Calculations on orthorhombic ordered Mg0.5Cd0.5Te [Amm2, #38] with r2SCAN+rVV10 yield an electron density of states mass of 0.19 m_e, an effective density of conduction states at 300 K of 2e+18 per cm³, a distance to the next conduction band of 0.38 eV, a hole mass of 0.72 m_e, a hole density of states mass of 1.1 m_e and an effective density of valence states at 300 K of 2.8e+19 per cm³.

Calculations on monoclinic C10H8Br2CdI2N2 [P21/c, #14] with r2SCAN+rVV10 yield an electron density of states mass of 10 m_e, an effective density of conduction states at 300 K of 8.2e+20 per cm³, a distance to the next conduction band of 0.00 eV, a hole mass of 0.89 m_e, a hole density of states mass of 4.2 m_e and an effective density of valence states at 300 K of 2.2e+20 per cm³.

Calculations on tetragonal GaPSe4 [P-42c, #112] with r2SCAN+rVV10 yield an electron density of states mass of 0.74 m_e, an effective density of conduction states at 300 K of 1.6e+19 per cm³, a distance to the next conduction band of 0.87 eV, a hole mass of 1.2 m_e, a hole density of states mass of 1.1 m_e and an effective density of valence states at 300 K of 2.7e+19 per cm³.

With r2SCAN+rVV10, we obtain for tetragonal Tl3Ge2Cl7 [I4/mmm, #139] an electron density of states mass of 1.3 m_e, an effective density of conduction states at 300 K of 3.5e+19 per cm³, a distance to the next conduction band of 0.00 eV, a hole mass of 0.18 m_e, a hole density of states mass of 0.48 m_e and an effective density of valence states at 300 K of 8.4e+18 per cm³.

Calculations on orthorhombic RbVO3 [Pbcm, #57] with DFT-r2SCAN yield an electron density of states mass of 7.0 m_e, an effective density of conduction states at 300 K of 4.7e+20 per cm³, a distance to the next conduction band of 0.00 eV, a hole mass of 6.0 m_e, a hole density of states mass of 11 m_e and an effective density of valence states at 300 K of 9.1e+20 per cm³.

With DFT-r2SCAN, we obtain for monoclinic K3Ca2IrO6 [C2/m, #12] an electron density of states mass of 16 m_e, an effective density of conduction states at 300 K of 1.6e+21 per cm³, a distance to the next conduction band of its spin of 0.00 eV, a hole mass of 15 m_e, a hole density of states mass of 16 m_e and an effective density of valence states at 300 K of 1.6e+21 per cm³.

Calculations on rhombohedral NaCd2PuO6 [R3, #146] with DFT-r2SCAN yield an electron density of states mass of 4.1 m_e, an effective density of conduction states at 300 K of 2.1e+20 per cm³, a distance to the next conduction band of its spin of 0.17 eV, a distance to the conduction bottom of the other spin of 0.19 eV, a hole mass of 2.3 m_e and a hole density of states mass of 3.4 m_e.

Calculations on AuInS2 [P63/mmc] with DFT-r2SCAN yield an electron density of states mass of 0.23 m_e, an effective density of conduction states at 300 K of 2.7e+18 per cm³, a distance to the next conduction band of 1.17 eV, a hole mass of 0.65 m_e, a hole density of states mass of 4.0 m_e and an effective density of valence states at 300 K of 2e+20 per cm³.

Calculations on SrHI2 [C2/m] with r2SCAN+rVV10 yield an electron density of states mass of 1.3 m_e, an effective density of conduction states at 300 K of 3.5e+19 per cm³, a distance to the next conduction band of 0.22 eV, a hole mass of 1.2 m_e, a hole density of states mass of 1.5 m_e and an effective density of valence states at 300 K of 4.5e+19 per cm³.

Calculations on monoclinic C10H6Br2Cl4CuN2 [C2/c, #15] with r2SCAN+rVV10 yield an electron density of states mass of 12 m_e, an effective density of conduction states at 300 K of 1.1e+21 per cm³, a distance to the next conduction band of its spin of 0.00 eV, a hole mass of 11 m_e, a hole density of states mass of 8.0 m_e and an effective density of valence states at 300 K of 5.6e+20 per cm³.

With r2SCAN+U, we obtain for monoclinic LaCrF7 [P21/c, #14] an electron density of states mass of 17 m_e, an effective density of conduction states at 300 K of 1.8e+21 per cm³, a distance to the next conduction band of its spin of 0.00 eV, a distance to the conduction bottom of the other spin of 1.48 eV, a hole mass of 18 m_e and a hole density of states mass of 13 m_e.

With r2SCAN+rVV10, we obtain for LiTlNpBr5 [C2/c] an electron density of states mass of 18 m_e, an effective density of conduction states at 300 K of 2e+21 per cm³, a distance to the next conduction band of its spin of 0.00 eV, a distance to the conduction bottom of the other spin of 0.68 eV, a hole mass of 8.0 m_e and a hole density of states mass of 4.7 m_e.

Calculations on orthorhombic LaCuSnTeSe2 [Cmcm, #63] with r2SCAN+rVV10 yield an electron density of states mass of 1.7 m_e, an effective density of conduction states at 300 K of 5.8e+19 per cm³, a distance to the next conduction band of 0.00 eV, a hole mass of 0.82 m_e, a hole density of states mass of 1.9 m_e and an effective density of valence states at 300 K of 6.5e+19 per cm³.

Calculations on RhGeSe [P21] with DFT-r2SCAN yield an electron density of states mass of 1.2 m_e, an effective density of conduction states at 300 K of 3.4e+19 per cm³, a distance to the next conduction band of 0.31 eV, a hole mass of 0.58 m_e, a hole density of states mass of 1.2 m_e and an effective density of valence states at 300 K of 3.4e+19 per cm³.

Calculations on Li2SmErSe4 [P2/m] with DFT-r2SCAN yield an electron density of states mass of 0.81 m_e, an effective density of conduction states at 300 K of 1.8e+19 per cm³, a distance to the next conduction band of 0.04 eV, a hole mass of 0.77 m_e, a hole density of states mass of 2.0 m_e and an effective density of valence states at 300 K of 7.3e+19 per cm³.

Calculations on trigonal BaCoOsO6 [P312, #149] with r2SCAN+U yield an electron density of states mass of 5.8 m_e, an effective density of conduction states at 300 K of 3.5e+20 per cm³, a distance to the next conduction band of its spin of 0.00 eV, a hole mass of 12 m_e, a hole density of states mass of 10 m_e and an effective density of valence states at 300 K of 8.1e+20 per cm³.

Calculations on Mg2SnGeN4 [Pmn21] with DFT-r2SCAN yield an electron density of states mass of 0.20 m_e, an effective density of conduction states at 300 K of 2.3e+18 per cm³, a distance to the next conduction band of 1.88 eV, a hole mass of 1.8 m_e, a hole density of states mass of 4.1 m_e and an effective density of valence states at 300 K of 2.1e+20 per cm³.

Calculations on tetragonal BaCaPa2O7 [I-4m2, #119] with DFT-r2SCAN yield an electron density of states mass of 20 m_e, an effective density of conduction states at 300 K of 2.2e+21 per cm³, a distance to the next conduction band of 0.00 eV, a hole mass of 1.6 m_e, a hole density of states mass of 5.2 m_e and an effective density of valence states at 300 K of 3e+20 per cm³.

Calculations on monoclinic K2AcUS4 [P2/m, #10] with r2SCAN+rVV10 yield an electron density of states mass of 0.38 m_e, an effective density of conduction states at 300 K of 5.8e+18 per cm³, a distance to the next conduction band of its spin of 0.09 eV, a distance to the conduction bottom of the other spin of 0.27 eV, a hole mass of 1.8 m_e and a hole density of states mass of 3.3 m_e.

Calculations on monoclinic Ca2UO5 [P21/c, #14] with DFT-r2SCAN yield an electron density of states mass of 25 m_e, an effective density of conduction states at 300 K of 3.2e+21 per cm³, a distance to the next conduction band of 0.00 eV, a hole mass of 6.0 m_e, a hole density of states mass of 9.2 m_e and an effective density of valence states at 300 K of 7e+20 per cm³.

Calculations on monoclinic FeAuO3 [C2/m, #12] with r2SCAN+U yield an electron density of states mass of 2.1 m_e, an effective density of conduction states at 300 K of 7.6e+19 per cm³, a distance to the next conduction band of its spin of 0.52 eV, a hole mass of 2.1 m_e, a hole density of states mass of 6.4 m_e and an effective density of valence states at 300 K of 4.1e+20 per cm³.

With DFT-r2SCAN, we obtain for monoclinic Na4PtSc3O8 [C2/m, #12] an electron density of states mass of 5.6 m_e, an effective density of conduction states at 300 K of 3.3e+20 per cm³, a distance to the next conduction band of its spin of 0.60 eV, a hole mass of 8.9 m_e, a hole density of states mass of 9.8 m_e and an effective density of valence states at 300 K of 7.7e+20 per cm³.

With r2SCAN+rVV10, we obtain for cubic Cs3SbS3 [P213, #198] an electron density of states mass of 8.4 m_e, an effective density of conduction states at 300 K of 6.1e+20 per cm³, a distance to the next conduction band of 0.00 eV, a hole mass of 17 m_e, a hole density of states mass of 17 m_e and an effective density of valence states at 300 K of 1.8e+21 per cm³.

With r2SCAN+rVV10, we obtain for C22H32N4O4 [P-1] an electron density of states mass of 3.8 m_e, an effective density of conduction states at 300 K of 1.9e+20 per cm³, a distance to the next conduction band of 0.01 eV, a hole mass of 11 m_e, a hole density of states mass of 8.2 m_e and an effective density of valence states at 300 K of 5.9e+20 per cm³.